crystal, space group, case, theory, result
yttrium vanadium sulfide YVS6, "Pm, no. 6", "2D form, 2L", rev-vdW-DF2, N(E) within ~0.2 eV of E_F 0.306 states/eV per atom
Pt2Pd3, C2/m, -, WC, N(E) within ~0.2 eV of E_F 2.009 states/eV per atom
L21 AlRu2Ti(110) surface, -, film thickness 8.5 Å, r²SCAN, N(E) within ~0.2 eV of E_F 0.616 states/eV per atom
MnCoPdNi, Pmm2, "(110) surface, 8.5 Å film", GGA-PBE, N(E) within ~0.2 eV of E_F 0.900 states/eV per atom; spin polarization near the Fermi level -59.64 %; largest single-site spin moment (m_max) 3.974 μ_B
lanthanum iridium silicide LaIrSi3, "I4mm, no. 107", "(100)-oriented surface, film thickness 6.4 Å", GGA-PBEsol, N(E) within ~0.2 eV of E_F 0.404 states/eV per atom
tantalum silicide Ta2Si, "I4/mcm, no. 140", "(101)-oriented surface, film thickness 7.8 Å", GGA-PBE, N(E) within ~0.2 eV of E_F 0.778 states/eV per atom
Mn-Au compound MnAu2, "I4/mmm, no. 139", "(110)-oriented surface, film thickness 4.7 Å", GGA-PBEsol, N(E) within ~0.2 eV of E_F 0.566 states/eV per atom; spin polarization near the Fermi level -34.60 %; largest single-site spin moment (m_max) 3.925 μ_B
Mn-Co-Ni compound Mn2CoNi, "P4/mmm, no. 123", -, GGA-PBE, N(E) within ~0.2 eV of E_F 0.780 states/eV per atom; mean Fermi velocity ⟨v_F⟩ 2.591 10⁵ m/s; spin polarization near the Fermi level 44.21 %; largest single-site spin moment (m_max) 3.166 μ_B